crystal  symmetry  system  experimental value  functional  result
orthorhombic YRhGa  Pnma  -  -  isotropic Eliashberg theory in PBEsol  superconducting T$_c$ within the isotropic approximation to Eliashberg theory 1.2 K
CuPt-ordered Ga$_{0.5}$Al$_{0.5}$As  -  -  Ga0.5Al0.5As (alloy, F-43m): thermal conductivity 11 W/(m K) (alloy)  r²SCAN  κ$_L$ along a at 300 K (BTE, r2SCAN) 46.33 W m⁻¹ K⁻¹; κ$_L$ along b at 300 K (r2SCAN, phonon BTE) 46.33 W m⁻¹ K⁻¹; r2SCAN BTE lattice thermal conductivity along c at 300 K 39.27 W m⁻¹ K⁻¹; κ-weighted median phonon MFP (r2SCAN, BTE, 300 K) 188.1 nm; isotopically pure average lattice thermal conductivity at 300 K (r2SCAN, BTE) 44.87 W m⁻¹ K⁻¹; four-phonon contribution to the total scattering rate of heat-carrying phonons at 300 K (BTE, r2SCAN) 10.0 %
Ba2CuGeSi2  Fmmm  -  -  r²SCAN+rVV10  mass per unit volume 5.09 g/cm3; energy above the convex hull of competing phases 1 meV atom⁻¹; cohesive energy per atom 4.26 eV per atom; electronic density of states at the Fermi level N(E$_F$) 0.17 per eV per atom
orthorhombic Ag$_3$PSe$_4$  Pmn2$_1$  -  -  HSE06  theoretical band-gap energy 1.3 eV
rhombohedral Ge$_5$Te$_6$  R$\bar{3}$m  -  -  HSEsol  formation energy per atom 0.0 eV per atom
tetragonal SrCaMnO$_4$  I4mm  -  -  r²SCAN+U with independent particles and r²SCAN+U's gap  spread of the absorption onset energy E$_{onset}$ between polarisations 0.63 eV; ε$_∞$ (IPA) 5.66; absorption coefficient at 589 nm 5.00 per μm; theoretical maximum solar cell efficiency for a film 50 nm thick 11.0 %
rhombohedral BiSbTeSe$_2$  R3m  -  -  HSE06, with r²SCAN's spin-orbit correction  theoretical photodiode band gap 0.36 eV
tetragonal NiGa$_5$  I4/mcm  -  -  PBEsol  formation energy per atom -0.2 eV per atom
Fe13Pt3  Pm-3m  (221) surface  -  r²SCAN  surface formation energy 2.4 J m⁻²
Sr2OTe  P4/nmm  -  -  r²SCAN  bulk modulus 47 GPa
rhombohedral Sn$_2$Te$_3$  R$\bar{3}$m  -  -  Boltzmann equation in r²SCAN+rVV10  coherence fraction κ$_C$/(κ$_P$ + κ$_C$) at 300 K from r2SCAN BTE calculations 4.70 %; mean relative phonon linewidth at 300 K (r2SCAN) 2.1 %
orthorhombic Sc$_3$ZnGa$_3$  Cmcm  -  -  phonons alone in r²SCAN, at 300 K  electron mean free path λ at 300 K (r2SCAN) 2.7 nm
monoclinic gadolinium tungstate  -  temperature: 300  -  Boltzmann equation in r²SCAN  mean fractional phonon linewidth at T = 300 K from r²SCAN Boltzmann transport calculations 2.74 %; coherence fraction κ$_C$/(κ$_P$ + κ$_C$) at 300 K from r2SCAN BTE calculations 21.05 %
ScTa5C5  C2/m  -  -  r²SCAN  cell volume per atom 12 Å³/atom
rhombohedral Pd$_2$Te$_3$  R$\bar{3}$m  -  -  the Boltzmann equation for a metal (on r²SCAN's electron-phonon coupling, with PBEsol's spin-orbit correction)  electron λ$_{mfp}$ (300 K, r2SCAN, any SOC correction applied) 6.8 nm; r2SCAN electron-phonon resistivity at 300 K, SOC-corrected where applicable 31.03 μΩ-cm; r2SCAN resistivity of a square wire of width 8 nm at 300 K, including any spin-orbit correction 42.1 μΩ-cm; Drude momentum relaxation time of electrons at 300 K in r2SCAN, with any spin-orbit coupling correction included 9.6 fs; ratio of the resistivity along the least conductive direction to that along the most conductive 2.51; minimum eigenvalue of the electron-phonon resistivity tensor ρ$_e$-ph at 300 K 24.81 μΩ-cm
tetragonal Mg$_4$MnTe$_5$  I$\bar{4}$  -  -  HSE06, on the structure from r²SCAN+rVV10, of the electrons alone, at long wavelengths  Δn 0.000; optical index n 2.270